Computed values

compound; case; method; remark; result
amorphous ternary oxide containing indium and zinc in a mole ratio of 5 to 1; "O atom (bonded to 3 In; 2.55 Å from the defect) at an O vacancy holding one H (charge +1; as H on metal; the missing O was bonded to 4 In; nearest metals In at 2.1 Å, In at 2.2 Å, In at 2.2 Å, In at 2.4 Å and In at 3.8 Å)"; LAK on r²SCAN geometries; "such values missed their lab check; a learned potential made the glass; includes a lasting rearrangement of the glass"; ¹⁷O quadrupole coupling C_Q (eQV_zz/h) 5.19 MHz
amorphous ternary oxide containing indium and gallium in a mole ratio of 1 to 2; "O atom (bonded to 1 In and 2 Ga; 3.05 Å from the defect) at an O vacancy (charge +2; the missing O was bonded to 3 In and 1 Ga; nearest metals In at 2.3 Å, In at 2.3 Å, Ga at 2.5 Å, In at 2.9 Å and Ga at 3.6 Å)"; r²SCAN; "such values missed their lab check; a learned potential made the glass; includes a lasting rearrangement of the glass"; "¹⁷O quadrupole coupling C_Q (eQV_zz/h) 5.41 MHz; quadrupolar asymmetry 0.81"
amorphous oxide with a metal composition of In:Ga:Zn = 5:1:3; "O atom (bonded to 3 In and 1 Zn; 2.38 Å from the defect) at interstitial H (charge -1; as a hydroxyl; nearest metals Zn at 2.6 Å, Zn at 2.6 Å, In at 2.6 Å, In at 2.6 Å and Ga at 2.7 Å)"; HSE06 on r²SCAN geometries; "such values missed their lab check; a learned potential made the glass; metals trap two of the electrons, and in HSE06 such forms are almost never as stable as charge +1; includes a lasting rearrangement of the glass"; ¹⁷O quadrupole coupling C_Q (eQV_zz/h) -2.13 MHz
amorphous In-Ga-Zn oxide (In:Ga:Zn = 1:4:1); O atom (bonded to 1 In and 2 Ga at 1.79 to 2.19 Å), defect-free, quenched sample 4; LAK on r²SCAN geometries; "such values missed their lab check; a learned potential made the glass; the sign means little, as η is near 1"; ¹⁷O quadrupole coupling C_Q (eQV_zz/h) 3.47 MHz
amorphous oxide with a metal composition of In:Ga:Zn = 1:2:1; O atom (bonded to 2 Ga and 1 Zn at 1.84 to 2.14 Å), defect-free, melt-quenched sample 6; r²SCAN with semicore states; "such values missed their lab check; a learned potential made the glass; the sign means little, as η is near 1"; ¹⁷O quadrupole coupling C_Q (eQV_zz/h) -4.63 MHz
amorphous oxide with a metal composition of In:Ga:Zn = 5:1:6; "O atom (bonded to 2 In, 1 Ga and 1 Zn; 3.04 Å from the defect) at interstitial H (charge -1; as a hydroxyl; nearest metals Zn at 2.5 Å, Zn at 2.6 Å, Ga at 2.6 Å, Zn at 2.7 Å and Zn at 3.0 Å)"; LAK on r²SCAN geometries; "such values missed their lab check; a learned potential made the glass; it may ionize in a larger cell; metals trap two of the electrons, and in HSE06 such forms are almost never as stable as charge +1; includes a lasting rearrangement of the glass"; ¹⁷O quadrupole coupling C_Q (eQV_zz/h) 2.43 MHz
amorphous oxide with a metal composition of In:Ga:Zn = 3:1:1; "O atom (bonded to 2 In, 1 Ga and 1 Zn; 2.35 Å from the defect) at an O vacancy holding one H (charge -1; as H on metal; the missing O was bonded to 3 In and 1 Ga; nearest metals Ga at 1.6 Å, In at 1.8 Å, In at 2.3 Å, In at 2.7 Å and In at 3.4 Å)"; r²SCAN; "such values missed their lab check; a learned potential made the glass; metals trap two of the electrons, and in HSE06 such forms are almost never as stable as charge +1"; "¹⁷O quadrupole coupling C_Q (eQV_zz/h) 1.63 MHz; quadrupolar asymmetry 0.55"
amorphous ternary oxide containing gallium and zinc in a mole ratio of 1 to 1; "O atom (bonded to 1 Ga and 3 Zn; 3.78 Å from the defect) at an O vacancy holding two H (charge +2; as one H on metal and a hydroxyl; the missing O was bonded to 2 Ga and 1 Zn; nearest metals Ga at 1.8 Å, Zn at 2.2 Å, Ga at 2.9 Å, Zn at 3.1 Å and Ga at 3.2 Å)"; LAK on r²SCAN geometries; "such values missed their lab check; a learned potential made the glass"; ¹⁷O quadrupole coupling C_Q (eQV_zz/h) -1.45 MHz
amorphous In-Ga-Zn oxide (In:Ga:Zn = 3:1:2); "O atom (bonded to 1 In, 1 Ga and 2 Zn; 3.06 Å from the defect) at an O vacancy holding two H (charge +2; as one H on metal and a hydroxyl; the missing O was bonded to 1 In and 2 Zn; nearest metals Zn at 1.9 Å, Zn at 2.0 Å, In at 2.1 Å, In at 3.3 Å and Ga at 3.4 Å)"; r²SCAN; "such values missed their lab check; a learned potential made the glass; the sign means little, as η is near 1"; "¹⁷O quadrupole coupling C_Q (eQV_zz/h) -1.95 MHz; quadrupolar asymmetry 0.90"
amorphous oxide with a metal composition of In:Ga:Zn = 1:1:4; "O atom (bonded to 2 In and 2 Zn; 3.08 Å from the defect) at an O vacancy holding one H (charge +1; as H on metal; the missing O was bonded to 1 Ga and 2 Zn; nearest metals Ga at 1.8 Å, Zn at 2.1 Å, Zn at 2.8 Å, Zn at 3.2 Å and Zn at 3.3 Å)"; LAK on r²SCAN geometries; "such values missed their lab check; a learned potential made the glass; the sign means little, as η is near 1"; ¹⁷O quadrupole coupling C_Q (eQV_zz/h) -2.37 MHz
InGaZnO₄ quenched into the amorphous state at 3 K ps⁻¹; "O atom (bonded to 1 In, 1 Ga and 1 Zn; 2.86 Å from the defect) at an O vacancy with one H 2.9 Å away (charge -1; as H on metal; the missing O was bonded to 3 In; the metals nearest to the vacant site are In at 1.9 Å, In at 1.9 Å, In at 2.0 Å, Zn at 2.9 Å and Ga at 3.5 Å)"; HSE06 on r²SCAN geometries; "such values missed their lab check; a learned potential made the glass; metals trap two of the electrons, and in HSE06 such forms are almost never as stable as charge +1; includes a lasting rearrangement of the glass"; ¹⁷O quadrupole coupling C_Q (eQV_zz/h) 5.20 MHz
amorphous oxide with a metal composition of In:Ga:Zn = 1:1:2; "O atom (bonded to 1 Ga and 2 Zn; 2.88 Å from the defect) at an O vacancy holding two H (charge +2; as one H on metal and a hydroxyl; the missing O was bonded to 2 In and 2 Zn; nearest metals Zn at 1.9 Å, In at 2.2 Å, In at 2.5 Å, Zn at 2.6 Å and Ga at 3.3 Å)"; LAK on r²SCAN geometries; "such values missed their lab check; a learned potential made the glass"; ¹⁷O quadrupole coupling C_Q (eQV_zz/h) 3.91 MHz
amorphous oxide with a metal composition of In:Ga:Zn = 1:3:6; "O atom (bonded to 3 Zn; 3.58 Å from the defect) at interstitial H (charge +1; as a hydroxyl; nearest metals Zn at 2.3 Å, Zn at 2.4 Å, Zn at 2.5 Å, Ga at 2.8 Å and Zn at 2.8 Å)"; LAK on r²SCAN geometries; "such values missed their lab check; a learned potential made the glass"; ¹⁷O quadrupole coupling C_Q (eQV_zz/h) 4.15 MHz
amorphous ternary oxide containing gallium and zinc in a mole ratio of 5 to 1; "O atom (bonded to 3 Ga; 3.58 Å from the defect) at an O vacancy holding one H (charge +1; as H on metal; the missing O was bonded to 3 Ga; nearest metals Ga at 1.6 Å, Ga at 1.9 Å, Ga at 3.0 Å, Ga at 3.2 Å and Ga at 3.6 Å)"; r²SCAN; "such values missed their lab check; a learned potential made the glass; includes a lasting rearrangement of the glass; the sign means little, as η is near 1"; "¹⁷O quadrupole coupling C_Q (eQV_zz/h) 5.02 MHz; quadrupolar asymmetry 0.90"
amorphous ternary oxide containing indium and gallium in a mole ratio of 3 to 1; "O atom (of a hydroxyl; neighbours Ga at 2.24 Å (which has 6 O), In at 2.26 Å (5 O), In at 2.28 Å (6 O); H at 0.969 Å; 0.97 Å from the defect) at interstitial H (charge -1; as a hydroxyl; nearest metals Ga at 2.4 Å, In at 2.6 Å, In at 2.7 Å, In at 2.8 Å and In at 2.9 Å)"; HSE06 on r²SCAN geometries; "such values missed their lab check; a learned potential made the glass; metals trap two of the electrons, and in HSE06 such forms are almost never as stable as charge +1; includes a lasting rearrangement of the glass"; "¹⁷O quadrupole coupling C_Q (eQV_zz/h) -6.54 MHz; quadrupolar asymmetry 0.31"
amorphous ternary oxide containing indium and zinc in a mole ratio of 1 to 3; "O atom (bonded to 1 In and 3 Zn; 3.07 Å from the defect) at an O vacancy (charge 0; the missing O was bonded to 1 In and 3 Zn; nearest metals Zn at 1.8 Å, Zn at 1.9 Å, In at 2.2 Å, Zn at 2.8 Å and Zn at 3.4 Å)"; r²SCAN; "such values missed their lab check; a learned potential made the glass"; "¹⁷O quadrupole coupling C_Q (eQV_zz/h) 2.73 MHz; quadrupolar asymmetry 0.78"